1. ScCoGa5 (space group P4/mmm), (100) surface, no spin: r2SCAN surface formation energy 1.33 J m⁻²
2. PdSbO$_4$ (space group P2$_1$2$_1$2), (011) facet: BEEF-vdW, on RPBE's structures BEEF-vdW-computed energy of adsorption for OH -0.11 eV, BEEF-vdW-computed energy of adsorption for OOH 3.27 eV, ΔΔE_ads(OH − OOH) calculated with BEEF-vdW -3.38 eV
3. Lu15Bi16RhO48 (space group R3): r2SCANh E$_f$ -2.42 eV atom⁻¹
4. SnSc$_4$O (space group C2/c), (311) facet: r2SCAN (remark: perhaps lowered by a distortion) surface formation energy 1.29 J m⁻²
5. GaHgS$_2$Cl (space group Pmn2$_1$): G0W0@r2SCAN calculated G0W0 band gap 2.56 eV
6. In$_2$Te$_2$S (space group Imm2), (110) facet: r2SCAN+rVV10 surface formation energy 0.45 J m⁻²
7. X1-LSO: r2SCAN+rVV10 calculated density 7.95 g/cm³, energy relative to competing phases 11 meV/atom, cohesive energy per atom 7.19 eV atom⁻¹; vs experiment: Lu2SiO5 (C2/c): density 7.4 g/cm³ (Ce-activated scintillator)
8. Au$_2$AsP$_2$ (space group C2/m): r2SCAN formation energy of the most stable exchange antisite pair 2.24 eV
9. CaLa2Cu2Be4 (space group Cmmm): r2SCAN average energy of a set of vacancies 1.30 eV
10. NiY$_3$Sb$_3$ (space group I$\bar{4}$m2): r2SCAN calculated density 6.22 g/cm³, energy relative to competing phases 22 meV/atom, cohesive energy per atom 4.72 eV atom⁻¹, total DOS at the Fermi energy 0.15 per eV per atom
11. GaBe$_3$Ti$_2$ (space group P6$_3$/mmc), (0001) facet, slab: large: r2SCAN adsorption energy E$_{ads}$ of Cl at the r2SCAN level -2.05 eV, ΔE_OH* (r2SCAN) -2.20 eV, difference in adsorption energy (Cl minus OH) at the r2SCAN level 0.16 eV
12. Hf2HgB3 (space group P-3m1): r2SCAN calculated density 12.86 g/cm³, energy relative to competing phases 2 meV/atom, cohesive energy per atom 6.13 eV atom⁻¹, total DOS at the Fermi energy 0.11 per eV per atom